Simulation summary

At the r2SCAN molecular dynamics level, the recoil ejection of GeCl from the surface of Cl-covered Ge(111) with one Cl adsorbed on each first-layer Ge atom (kick along the outward normal to the group GeCl as a whole, which has 3 Ge-Ge bonds to the surface and whose Ge lies 2.16 Å below the highest atom, 1.25 nm² cell at 0 K, one trajectory after a recoil of 5.81 eV) shows a net restoring force F acting on the recoiling GeCl at 16.56 fs of 2.49 eV/Å, a net restoring force F acting on the recoiling GeCl at 34.95 fs of 3.27 eV/Å, a net restoring force F acting on the recoiling GeCl at 56.76 fs of 1.59 eV/Å, a net restoring force F acting on the recoiling GeCl at 82.99 fs of 0.72 eV/Å, a net restoring force F acting on the recoiling GeCl at 114.25 fs of 0.57 eV/Å and a net restoring force F acting on the recoiling GeCl at 145.51 fs of 0.57 eV/Å.
At the r2SCAN molecular dynamics level, the recoil ejection of GeCl from the surface of Cl-terminated Si0.5Ge0.5(100)-(2×1) (one Cl per dimer atom) (kick along the outward normal to the group GeCl as a whole, which has 3 Ge-Si bonds to the surface and whose Ge lies 2.09 Å below the highest atom, 1.22 nm² cell at 0 K, one trajectory after a recoil of 7.903 eV) shows a net restoring force F acting on the recoiling GeCl at 14.89 fs of 3.08 eV/Å, a net restoring force F acting on the recoiling GeCl at 30.23 fs of 4.07 eV/Å, a net restoring force F acting on the recoiling GeCl at 47.64 fs of 2.85 eV/Å, a net restoring force F acting on the recoiling GeCl at 72.06 fs of 1.33 eV/Å, a net restoring force F acting on the recoiling GeCl at 95.91 fs of 1.16 eV/Å and a net restoring force F acting on the recoiling GeCl at 127.71 fs of 0.91 eV/Å.